Simulation summary

Ni on Ga's site in wurtzite GaN (P63mc) (charge -1, spin 1, about C1 symmetry, nucleus: Ga with 4 N at 1.90 to 1.96 Å, 3.15 Å from the atom with the most spin) was studied in HSE06 (remark: the isotropic part lacks core polarization), where its principal value of A(⁶⁹Ga) closest to zero equals 12.4 MHz, its ⁶⁹Ga A-tensor eigenvalue of intermediate magnitude equals 13.0 MHz and its ⁶⁹Ga principal hyperfine coupling constant (largest in magnitude) equals 15.4 MHz.